Simulation summary

Q: What does DFT (LDA) give for In4BiSb3 [No. 215]?
A: The enthalpy of mixing ΔH_mix from the F-43m end members InSb and InBi is 3.729 meV atom⁻¹.

Q: What does RPA@r2SCAN give for In2BiSb [No. 115]?
A: The enthalpy of mixing ΔH_mix from the F-43m end members InSb and InBi is 9.405 meV atom⁻¹.